Simulation summary

* Cu3GeO4 (#12): r2SCAN+U shear modulus 48 GPa, Young's modulus 128 GPa
* Lu2PtO2 (P-3m1): r2SCAN+rVV10 shear modulus 57 GPa, Young's modulus 152 GPa
* AgBa3Bi2HgK (#25): r2SCAN+rVV10 net magnetization 0.0 μB/atom
* Ba2KP (#166): DFT (r2SCAN) density ρ 2.52 g cm⁻³, energy above the lowest-energy combination of other phases 3 meV/atom, E_coh 2.85 eV per atom, electronic DOS g(E_F) 0.50 per eV per atom
* GeMoZr (#64): PBEsol with the coupling to phonons electronic specific heat coefficient γ 6.26 mJ/(mol K²)
* Al7Cu24MgS32 (#8): DFT (r2SCAN) photon-energy span of the optically clear window above the lowest-lying plasmon mode 0.28 eV, energy width of the hyperbolic regime 0.00 eV, chroma 30, CIELAB lightness 33, CIELAB a* 30, b* component in CIE L*a*b* color space 5
* AlAs4GaHgSi (#7): hybrid DFT (HSE06) volume 23 Å³/atom
* GeHfSi (#43): r2SCAN+rVV10 net magnetization 0.0 μB/atom